HISS predicts that an O vacancy near the amorphous-Al<sub>2</sub>O<sub>3</sub>/bixbyite-In<sub>2</sub>O<sub>3</sub>(001) interface (4.7 Å into the bixbyite In2O3 from interface 1, total charge +2, reaction: H in the O vacancy + H on a nearby anion → the vacancy + H2) (remark: one path at one site in one model; the H2 is bound to the site; not checked against measurements) has an activation energy of the forward reaction of 1.07 eV, a back-reaction barrier, E<sub>b</sub>,rev of 0.07 eV and a reaction energy, ΔE of 1.00 eV.
r2SCAN-D4//ωB97X-D3(BJ) predicts that Sn⁻ production from gas-phase SnBr by electron attachment with Br atom loss (remark: not checked against measurements) has a reaction threshold energy from thermochemistry at 0 K of 2.12 eV.
scalar-relativistic r2SCAN predicts that an isolated pair of neutral Ca and Os atoms (lowest electronic state found, spin-unrestricted) has a ⟨S**2⟩ at r = 0.3 Å of 0.00, a ⟨S**2⟩ at r = 0.35 Å of 0.00, a ⟨S**2⟩ at r = 0.4 Å of 0.00, a ⟨S**2⟩ at r = 0.45 Å of 0.00, a ⟨S**2⟩ at r = 0.5 Å of 0.00 and a ⟨S**2⟩ at r = 0.6 Å of 0.00.
r2SCAN+rVV10 predicts that tetragonal P42/nmc HfO<sub>2</sub> with La and Ta substituting 6.25% and 6.25% of the cations, respectively (clamped to the polar phase's (001) plane at -2% biaxial strain, in its own lowest orientation, one quasi-random Hf28La2Ta2O64 cell) (remark: not checked against measurements; the tetragonal cell is distorted, and is tetragonal only on average) has a shortest axis of the pseudocubic unit cell of 4.957 angstrom, a b<sub>pc</sub> (a<sub>pc</sub> ≤ b<sub>pc</sub> ≤ c<sub>pc</sub>) of 5.150 angstrom and a longest pseudocubic lattice parameter of 5.295 angstrom.
GGA-PBEsol gives interstitial O segregated to the NiAl(110)/3C-SiC(111) interface with Si termination of the SiC (one solute atom per 1.16 nm², matched at 10:14 surface cells, rotated by 10.9°, SiC strained by 1.4% and -0.6%) (remark: the same calculation in r2SCAN missed its lab check; an idealized interface, with no sites tried inside the SiC) a change in ideal work of separation per segregant atom, Rice-Wang thermodynamic model, segregant on the NiAl fracture surface (negative if embrittling) of 0.51 eV.
optB88-vdW//r2SCAN+rVV10 gives the reaction SiMe2(NMe2)2 → C6H17N2Si* + H* (by C-H scission; SiMe2(NMe2)2 = bis(dimethylamino)dimethylsilane) on pristine Ru(0001) (1.01 nm² cell) (remark: not checked against measurements) an E(adsorbed products) − E(separated reactants), with the surface annealed of -2.15 eV.
GGA-PBEsol predicts that a single Pd atom adsorbed on Cu(100) (unreacted with the surface) (remark: the same calculation in r2SCAN+rVV10 missed its lab check) has a binding energy relative to the free atom (positive = bound) of 3.92 eV.
RPBE predicts that a vacancy on the bcc Mo(211) surface (ideal cut) (remark: the same calculation in r2SCAN missed its lab check on pure metals' adatoms) has a diffusion barrier E<sub>m</sub> along [-111] of 0.88 eV, an activation energy for diffusion parallel to [-111] (sum of formation and migration energies) of 1.68 eV, an energy barrier to migration at right angles to [-111] of 1.73 eV and an E<sub>f</sub> + E<sub>m</sub> for diffusion perpendicular to [-111] of 2.52 eV.
ωB97M-V//ωB97X-D3(BJ) predicts that gaseous ZrCl(NH2)⁺ (cation of: amidochlorozirconium) has a spin degeneracy of the electronic ground state of 2.
HSE06 predicts that polar orthorhombic (Pca21) HfO2 with Gd on 6.25% of the cation sites, Si on 3.12% of the cation sites and compensating vacancies on 1.56% of the O sites (stress-free, one quasi-random Hf29Gd2SiO63 cell) (remark: not checked against measurements) has a B<sub>H</sub> of 198 GPa and a G<sub>VRH</sub> of 98 GPa.
LDA predicts that TiO<sub>2</sub> (anatase, 12 f.u.) with 2 of the Ti sites occupied by Nd and 1 of the O sites vacant (lowest arrangement found, stress-free, space group P1, the ideal anatase cell's axes a ≤ b) (remark: the same calculation in r2SCAN+rVV10 missed its lab check; the anatase cell is partly reconstructed) has a soft-mode frequency along the a axis of 69 1/cm, an ω<sub>soft</sub> (E ∥ b) of 288 1/cm, a soft TO mode frequency for E ∥ c of 296 1/cm, a soft-mode fraction of the ionic dielectric tensor component ε<sub>ion</sub>,aa of 0.08, a fraction of the b-axis ionic permittivity due to the soft mode of 0.12 and a Δε<sub>soft</sub>/ε<sub>ion</sub> along c of 0.16.
B2GP-PLYP-D3(BJ)//ωB97X-D3(BJ) predicts that dissociative ionization of gaseous C<sub>2</sub>H<sub>5</sub> into C<sub>2</sub>H<sub>4</sub> + H⁺ + 2 e⁻ by electron impact (parent molecule: ethyl radical) (remark: not checked against measurements) has a reaction threshold energy from thermochemistry at 0 K of 15.10 eV.
ωB97M-V without VV10//ωB97X-D3(BJ) gives gaseous PH(iPr) (name: hydrido(isopropyl)phosphorus) (remark: not checked against measurements) an isotropic static electronic polarizability of 9.90 Å³.
r2SCAN+rVV10 gives the etch step (*O)3Si(OH) + HF(g) → (*O)3SiF + H2O(g) (HF replacing OH) on a-SiO<sub>2</sub> (1.4 free OH nm⁻²) (at the Si that starts bonded to O at 1.62, O at 1.64, O at 1.64 and O at 1.66 Å, whose 1.62 Å bond breaks, 1.45 nm² cell) (remark: not checked against measurements; one patch of a glass that a learned potential made; one site of one small amorphous model; the surface is metastable, as it has a lower form) a binding energy of the reactant to the surface (negative if bound) of -0.46 eV.
PBE0-D3(BJ) on r2SCAN+rVV10 geometries gives the reaction Si-C + H2 → Si-H + H-C of one molecule with one Si-C bond in amorphous SiBCN with 8% H (modelled as Si28B24N54C8H10) (at one 1.82 Å bond picked for a low transition state, with the attacked Si bonded to 3 N and 1 C, and the leaving C to 1 B and 2 Si at angles of 106° and 133° to the bond) (remark: barely checked against measurements; the glass is a bond-switching model; other bonds change too; this glass's gap and easiest reactions may be those of defects; probably about 0.2 eV too low, to judge by coupled cluster on molecules; the attacked bond doesn't fully break; counted from a lower form of the glass) an energy of the activated complex relative to the free gas and the bare glass of 1.35 eV.
HISS gives an interstitial O2 molecule in amorphous In-Ga-Zn oxide (In:Ga:Zn = 3:2:1) (Fermi level at the conduction band minimum, against O2 gas) (remark: a learned potential made the glass; not checked against measurements, and a related check on crystals missed; without dispersion) a standard deviation among sites neighboring voids of the formation energy of the defect with charge 0 of 0.41 eV, a standard deviation among sites neighboring voids of the formation energy of the defect with charge -1 of 0.34 eV and a standard deviation among sites neighboring voids of the formation energy of the defect with charge -2 of 0.41 eV.
harmonic transition-state theory on RPBE//rev-vdW-DF2 predicts that SiHCl(ads) → SiCl(ads) + H(ads) on Si-terminated PtSi(011) (axes b < a < c) has a lg(k<sub>fwd</sub>/s⁻¹) at 200 °C of 8.9, a lg(k<sub>fwd</sub>/s⁻¹) at 300 °C of 9.7, a lg(k<sub>fwd</sub>/s⁻¹) at 400 °C of 10.2 and a base-10 logarithm of the per-site reverse rate constant in s⁻¹ at 300 °C and unit coverages of 5.5.
r2SCAN+rVV10 on rescaled r2SCAN geometries predicts that the bound F–vacancy pair, with the vacancy on the Sc site, in cubic ScAl [Pm-3m] (F next to 2 Al and 3 Sc) (remark: not checked against measurements) has a vacancy trapping energy of interstitial fluorine neglecting zero-point energy (positive when trapping is favorable) of 0.34 eV and an energy released when the vacancy captures an interstitial F atom (positive if exothermic, with r²SCAN zero-point correction) of 0.34 eV.
r2SCAN-D4/SMD//B3LYP-D4 gives the aqueous cleavage of the Si-Si bond of Si(SiH3)(OH)2-SiH3 (a cluster model of silicon) by NH2O⁻ (3 further explicit waters, etchant at 1 mol/L, associative path) (remark: this method missed its lab check; the change with temperature is unreliable) a log10 of the Eyring rate constant per bond (s⁻¹) at 80 °C and 1 M etchant of 7.4.
PBE0-D3(BJ)//ωB97X-D3(BJ) predicts that the gas-phase ion-pair formation e⁻ + SeH(SiMe3) → SeH⁻ + SiMe3⁺ + e⁻ (remark: not checked against measurements) has a reaction threshold energy from thermochemistry at 0 K of 7.62 eV.
PBE0-D3(BJ)//ωB97X-D3(BJ) predicts that dissociative electron ionisation of an isolated TiCl<sub>3</sub>(NH<sub>2</sub>) molecule into TiCl<sub>3</sub>⁺, neutral NH<sub>2</sub> and 2 outgoing electrons (remark: not checked against measurements) has a reaction threshold energy from thermochemistry at 0 K of 12.26 eV.
GGA-PBEsol predicts that the band of the umbrella of CH3 bonded to Si (2 modes per cell) at the reacting site after the step N-H* + SiMe3Cl → N-SiMe2Cl* + CH4 on NH<sub>2</sub>/NH-terminated β-Si<sub>3</sub>N<sub>4</sub>(0001) (6.0 NH<sub>2</sub> nm⁻², 6.0 NH nm⁻²) (1.5 nm² cell) (remark: not checked against measurements; the product may have lower forms) has an IR band intensity per simulation cell (electric field along the surface normal) of 12 km/mol.
B2GP-PLYP-D3(BJ)//ωB97X-D3(BJ) gives dissociative electron attachment to gas-phase HO<sub>2</sub> yielding O⁻ and OH (parent molecule: hydroperoxyl radical) (remark: not checked against measurements) a reaction threshold energy from thermochemistry at 0 K of 1.26 eV.
B3LYP-D4/C-PCM gives Si(OH)<sub>2</sub>F-F in aqueous solution (before any attack on the bond shown by the dash) a r(Si–F_leaving) of 1.599 angstrom.